DFT results

| Crystal | Space group | Theory | Re εr at 633 nm wavelength | Optical dielectric constant (imaginary part, 633 nm) |
|---|---|---|---|---|
| Hf2Ru5GeB2 | P4/mbm, No. 127 | DFT-r2SCAN | 13 | 18 |
| BaNi2Ge2 | Cmcm, No. 63 | DFT-r2SCAN | -2.2 | 12 |